Calculated properties

Compound	Symmetry	System	Method	Remark	Result
TaNi2Al	Fm-3m	+0.5% biaxial strain in the (001) plane	r2SCAN	-	V/N 13.1 A^3/atom
Cd3 S1 Te3 Zn1	P3m1	-	PET-MAD-S 1.6+D3(BJ) (machine-learned potential)	without LO-TO splitting	maximum zone-center phonon frequency (no LO-TO splitting) 273 cm-1